Simulation summary

BaMg$_2$LaFe (P4/mmm, tetragonal)
functional: SevenNet-l3i5 (machine-learned potential)
lowest Γ-point phonon frequency excluding acoustic modes (imaginary reported as negative): -65.92 cm⁻¹